First-principles data

According to r²SCAN, TiRh2Zn (P4/mmm) has an electric field gradient Vzz at Ti of 2.15 ×10²¹ V/m², a titanium electric field gradient (EFG) asymmetry parameter of 0.00, a magnitude of CQ(Ti) of 12.8 MHz, a highest pure quadrupole resonance frequency of titanium of 2.75 MHz, an electric field gradient Vzz at Rh of -6.66 ×10²¹ V/m² and a rhodium electric field gradient (EFG) asymmetry parameter of 0.00.

According to r²SCAN+rVV10, C12H12CdCl2N2O2 (P-1) has an electric field gradient Vzz at N of -4.92 ×10²¹ V/m², a nitrogen electric field gradient (EFG) asymmetry parameter of 0.88, a magnitude of CQ(N) of 2.43 MHz, a highest pure quadrupole resonance frequency of nitrogen of 2.36 MHz, an electric field gradient Vzz at Cd of 2.64 ×10²¹ V/m² and a cadmium electric field gradient (EFG) asymmetry parameter of 0.75.

According to r²SCAN+rVV10, HfTl2Cl2F4 (C2/m) has an electric field gradient Vzz at Tl of 5.61 ×10²¹ V/m², a thallium electric field gradient (EFG) asymmetry parameter of 0.56, an electric field gradient Vzz at Hf of 40.1 ×10²¹ V/m², a hafnium electric field gradient (EFG) asymmetry parameter of 0.26, a magnitude of CQ(Hf) of 3265 MHz and a highest pure quadrupole resonance frequency of hafnium of 695 MHz.

At the r²SCAN+U+rVV10 level, NiSnBr6 (P-31c) shows an electric field gradient Vzz at Ni of 0.22 ×10²¹ V/m², a nickel electric field gradient (EFG) asymmetry parameter of 0.00, a magnitude of CQ(Ni) of 0.853 MHz, a highest pure quadrupole resonance frequency of nickel of 0.427 MHz, an electric field gradient Vzz at Sn of 0.60 ×10²¹ V/m² and a tin electric field gradient (EFG) asymmetry parameter of 0.00.

At the r²SCAN level, HfNb8B12 (Immm) shows an electric field gradient Vzz at Hf of 6.32 ×10²¹ V/m², a hafnium electric field gradient (EFG) asymmetry parameter of 0.14, a magnitude of CQ(Hf) of 515 MHz and a highest pure quadrupole resonance frequency of hafnium of 110 MHz.

According to r²SCAN+rVV10, C6H5F3N2OS (Pnma) has an electric field gradient Vzz at O of -15.6 ×10²¹ V/m², an oxygen electric field gradient (EFG) asymmetry parameter of 0.30, a magnitude of CQ(O) of 9.65 MHz, a highest pure quadrupole resonance frequency of oxygen of 2.85 MHz, an electric field gradient Vzz at S of 20.7 ×10²¹ V/m² and a sulfur electric field gradient (EFG) asymmetry parameter of 0.93.

At the r²SCAN+U level, RhMnBiO6 (P42nm) shows an electric field gradient Vzz at Bi of 14.9 ×10²¹ V/m², a bismuth electric field gradient (EFG) asymmetry parameter of 0.72, a magnitude of CQ(Bi) of 153 MHz, a highest pure quadrupole resonance frequency of bismuth of 24.3 MHz, an electric field gradient Vzz at Mn of 2.17 ×10²¹ V/m² and a manganese electric field gradient (EFG) asymmetry parameter of 0.75.

At the r²SCAN level, AgCoSe2 (R-3m) shows an electric field gradient Vzz at Se of 7.16 ×10²¹ V/m² and a selenium electric field gradient (EFG) asymmetry parameter of 0.00.

At the r²SCAN level, YCa2SbO6 (Pc) shows an electric field gradient Vzz at Y of 9.78 ×10²¹ V/m², an yttrium electric field gradient (EFG) asymmetry parameter of 1, an electric field gradient Vzz at Sb of -3.67 ×10²¹ V/m², an antimony electric field gradient (EFG) asymmetry parameter of 0.50, a magnitude of CQ(Sb) of 48.2 MHz and a highest pure quadrupole resonance frequency of antimony of 13.8 MHz.

At the r²SCAN+rVV10 level, ordered Mg0.25Cd0.75S (P-43m) shows an electric field gradient Vzz at Mg of 0.00 ×10²¹ V/m², an electric field gradient Vzz at Cd of 1.58 ×10²¹ V/m², a cadmium electric field gradient (EFG) asymmetry parameter of 0.00, an electric field gradient Vzz at S of -2.78 ×10²¹ V/m², a sulfur electric field gradient (EFG) asymmetry parameter of 0.00 and a magnitude of CQ(S) of 4.66 MHz.

According to r²SCAN, Mn2ScYSi2C (Cm) has an electric field gradient Vzz at Y of -2.13 ×10²¹ V/m², an yttrium electric field gradient (EFG) asymmetry parameter of 0.95, an electric field gradient Vzz at Sc of -1.46 ×10²¹ V/m², a scandium electric field gradient (EFG) asymmetry parameter of 0.89, a magnitude of CQ(Sc) of 7.79 MHz and a highest pure quadrupole resonance frequency of scandium of 1.53 MHz.

According to r²SCAN, Ce2O9P2 (Cmce) has an electric field gradient Vzz at Ce of -11.1 ×10²¹ V/m², a cerium electric field gradient (EFG) asymmetry parameter of 0.19, an electric field gradient Vzz at P of 1.75 ×10²¹ V/m² and a phosphorus electric field gradient (EFG) asymmetry parameter of 0.58.

At the r²SCAN level, Al2Mg3Ca (C2/m) shows an electric field gradient Vzz at Ca of 0.73 ×10²¹ V/m², a calcium electric field gradient (EFG) asymmetry parameter of 0.03, a magnitude of CQ(Ca) of 0.718 MHz and a highest pure quadrupole resonance frequency of calcium of 0.154 MHz.

At the r²SCAN level, Y3P2Se (I4/mmm) shows an electric field gradient Vzz at P of -0.36 ×10²¹ V/m², a phosphorus electric field gradient (EFG) asymmetry parameter of 0.00, an electric field gradient Vzz at Se of -0.52 ×10²¹ V/m² and a selenium electric field gradient (EFG) asymmetry parameter of 0.00.

According to r²SCAN, ZrNbNi6 (P-6m2) has an electric field gradient Vzz at Zr of -4.95 ×10²¹ V/m², a zirconium electric field gradient (EFG) asymmetry parameter of 0.00, a magnitude of CQ(Zr) of 21.1 MHz, a highest pure quadrupole resonance frequency of zirconium of 6.32 MHz, an electric field gradient Vzz at Nb of -6.02 ×10²¹ V/m² and a niobium electric field gradient (EFG) asymmetry parameter of 0.00.

According to r²SCAN, Cr2VB6 (P6/mmm) has an electric field gradient Vzz at V of 2.27 ×10²¹ V/m², a vanadium electric field gradient (EFG) asymmetry parameter of 0.00, a magnitude of CQ(V) of 2.86 MHz, a highest pure quadrupole resonance frequency of vanadium of 0.612 MHz, an electric field gradient Vzz at Cr of 0.24 ×10²¹ V/m² and a chromium electric field gradient (EFG) asymmetry parameter of 0.00.

According to r²SCAN, GaCd2Pt (P63/mmc) has an electric field gradient Vzz at Cd of -3.84 ×10²¹ V/m², a cadmium electric field gradient (EFG) asymmetry parameter of 0.00, an electric field gradient Vzz at Ga of 14.5 ×10²¹ V/m², a gallium electric field gradient (EFG) asymmetry parameter of 0.00, a magnitude of CQ(Ga) of 59.9 MHz and a highest pure quadrupole resonance frequency of gallium of 30.0 MHz.

According to r²SCAN, GaTi4Ge7 (I-4m2) has an electric field gradient Vzz at Ga of -2.79 ×10²¹ V/m², a gallium electric field gradient (EFG) asymmetry parameter of 0.00, a magnitude of CQ(Ga) of 11.6 MHz and a highest pure quadrupole resonance frequency of gallium of 5.78 MHz.

At the r²SCAN level, RuNiLa2 (Amm2) shows an electric field gradient Vzz at Ni of 4.52 ×10²¹ V/m², a nickel electric field gradient (EFG) asymmetry parameter of 0.11, a magnitude of CQ(Ni) of 17.7 MHz, a highest pure quadrupole resonance frequency of nickel of 8.87 MHz, an electric field gradient Vzz at Ru of 3.67 ×10²¹ V/m² and a ruthenium electric field gradient (EFG) asymmetry parameter of 0.54.

At the r²SCAN level, SrAgAu2Zn (I-4m2) shows an electric field gradient Vzz at Sr of 3.96 ×10²¹ V/m², a strontium electric field gradient (EFG) asymmetry parameter of 0.00, a magnitude of CQ(Sr) of 29.2 MHz, a highest pure quadrupole resonance frequency of strontium of 4.87 MHz, an electric field gradient Vzz at Ag of 0.44 ×10²¹ V/m² and a silver electric field gradient (EFG) asymmetry parameter of 0.00.

According to r²SCAN, Ca3ZnGa2 (Cmmm) has an electric field gradient Vzz at Zn of -0.91 ×10²¹ V/m², a zinc electric field gradient (EFG) asymmetry parameter of 0.04, a magnitude of CQ(Zn) of 2.69 MHz, a highest pure quadrupole resonance frequency of zinc of 0.808 MHz, an electric field gradient Vzz at Ga of 0.85 ×10²¹ V/m² and a gallium electric field gradient (EFG) asymmetry parameter of 0.23.

According to r²SCAN, Au5In4Ga (P1) has an electric field gradient Vzz at Ga of 6.15 ×10²¹ V/m², a gallium electric field gradient (EFG) asymmetry parameter of 0.39, a magnitude of CQ(Ga) of 25.4 MHz and a highest pure quadrupole resonance frequency of gallium of 13.0 MHz.

According to r²SCAN, PdNi3TiHf2As4 (Pm) has an electric field gradient Vzz at Ti of -1.20 ×10²¹ V/m², a titanium electric field gradient (EFG) asymmetry parameter of 0.82, a magnitude of CQ(Ti) of 7.17 MHz and a highest pure quadrupole resonance frequency of titanium of 1.42 MHz.

According to r²SCAN+rVV10, MnUTe3 (Cmcm) has an electric field gradient Vzz at Mn of -2.68 ×10²¹ V/m², a manganese electric field gradient (EFG) asymmetry parameter of 0.14, a magnitude of CQ(Mn) of 21.4 MHz and a highest pure quadrupole resonance frequency of manganese of 6.40 MHz.